crystal  symmetry  system  functional  result
T2-Ta₅B₂Si  -  neutral Bᵢ defect, 32-site supercell, all Δμ = 0 relative to the elemental phases  r2SCAN  defect formation enthalpy ΔH_f 2.11 eV
orthorhombic Cu1 N2 P1  Fdd2, orthorhombic  -  r2SCAN  lattice parameter along the a axis 6.308 Å; lattice parameter b 6.308 Å; unit cell dimension c 7.671 Å; calculated density 5.332 g/cm^3; ⟨d_NN⟩ 1.757 Å; mean nearest-neighbour (NN) distance of nitrogen for a coordination number of 2 1.643 Å